Calculated properties

- MgZn2S2Se (I-4m2): mBJ reciprocal of the direction-averaged inverse hole effective mass 0.648 m0
- AlB2P2Sb (P3m1): MS0 reciprocal of the direction-averaged inverse hole effective mass 0.306 m0
- PbNa2K2O4 (C2/m): LDA (remark: doubtful) reciprocal of the direction-averaged inverse hole effective mass 1.369 m0
- MgCa2Se3 (P-3m1): WC reciprocal of the direction-averaged inverse hole effective mass 0.402 m0
- CsInCl2 (R-3m): mBEEF (remark: doubtful) reciprocal of the direction-averaged inverse hole effective mass 2.258 m0
- Al2SrO4 (Fd-3m): mTASK reciprocal of the direction-averaged inverse hole effective mass 2.082 m0
- Mg4P2O (I4/mmm): TPSS (remark: doubtful) reciprocal of the direction-averaged inverse hole effective mass 0.559 m0
- Sc3InO6 (R-3): r2SCAN reciprocal of the direction-averaged inverse hole effective mass 2.471 m0
- Al4SeS3Cl4 (P1): rMS-RPBEl reciprocal of the direction-averaged inverse hole effective mass 2.086 m0
- Cu3YLa2O6 (C2/m): SOGGA (remark: doubtful) reciprocal of the direction-averaged inverse hole effective mass 1.964 m0
- IrBa2H5 (I4mm): HSE12s (remark: doubtful) reciprocal of the direction-averaged inverse hole effective mass 1.174 m0
- SrBa2As2O8 (R-3m): r2SCAN+D3(BJ) reciprocal of the direction-averaged inverse hole effective mass 2.691 m0
- TiSi2C3 (Imm2): PBEsol (remark: doubtful) reciprocal of the direction-averaged inverse hole effective mass 1.446 m0
- SnMg3K2P4 (C222): PBEsol (remark: doubtful) reciprocal of the direction-averaged inverse hole effective mass 0.662 m0
- LaBr2I (R-3m): r2SCAN+D3(BJ) reciprocal of the direction-averaged inverse hole effective mass 1.312 m0
- MgAl2GeN4 (Pm): PBEsol reciprocal of the direction-averaged inverse hole effective mass 1.073 m0, VRH shear modulus G 98.06 GPa, Hill-averaged Young's modulus 248.0 GPa, Poisson's ratio (Voigt–Reuss–Hill average) 0.265, longitudinal sound velocity v_l (polycrystalline) 8.903 km/s
- ZnHgMg4O6 (C2/m): r2SCAN+D3(BJ)-ATM (remark: doubtful) reciprocal of the direction-averaged inverse hole effective mass 3.401 m0
- HfAgCuMgTe4 (I-4): r2SCAN reciprocal of the direction-averaged inverse hole effective mass 1.381 m0, frequency of the highest optical mode at Γ in the computed cell 230.5 cm-1, alloy formation enthalpy from the I-42m parent compounds MgCu2HfTe4 and MgAg2HfTe4 -2.117 meV per atom
- MgCsN3O6 (R3): r2SCAN (remark: doubtful) reciprocal of the direction-averaged inverse hole effective mass 4.534 m0
- Al5P4Sb (I-4): r2SCAN reciprocal of the direction-averaged inverse hole effective mass 0.355 m0
- PtSn3O8 (Immm): r2SCAN reciprocal of the direction-averaged inverse hole effective mass 2.049 m0, VRH shear modulus G 96.68 GPa, Hill-averaged Young's modulus 252.9 GPa, frequency of the highest optical mode at Γ in the computed cell 778.9 cm-1, alloy formation enthalpy from the Pnnm parent compounds PtO2 and SnO2 15.42 meV per atom, Poisson's ratio (Voigt–Reuss–Hill average) 0.308
- Sn3TeSe5 (R3): r2SCAN+rVV10 (remark: doubtful: it relaxed to a cell whose proportions differ from the given one's by over 8%) reciprocal of the direction-averaged inverse hole effective mass 0.728 m0, VRH shear modulus G 18.38 GPa, Hill-averaged Young's modulus 46.09 GPa, frequency of the highest optical mode at Γ in the computed cell 240.5 cm-1, alloy formation enthalpy from the P-3m1 parent compounds SnSe2 and SnTe2 8.893 meV per atom, Poisson's ratio (Voigt–Reuss–Hill average) 0.253
- Na2LiAg2AuC6 (C2): r2SCAN+D4 reciprocal of the direction-averaged inverse hole effective mass 2.270 m0
- SnCu4GeS6 (Cm): HSE12 (remark: doubtful) reciprocal of the direction-averaged inverse hole effective mass 0.408 m0